Ge<sub>4</sub>Se<sub>3</sub>S (P-1), Ir<sub>Ge</sub> center, ordered alloy, Wyckoff position 2i with 1 S and 2 Se neighbors at an average distance of 2.53 Å
functional: DFT-HSE06
closest iridium–sulfur distance, charge state +1: 2.41 Å
off-center distance of the Ir dopant, charge state +1: 0.97 Å
closest iridium–sulfur distance, charge state 0: 2.41 Å
off-center distance of the Ir dopant, charge state 0: 0.95 Å
closest iridium–sulfur distance, charge state -1: 2.42 Å
off-center distance of the Ir dopant, charge state -1: 0.92 Å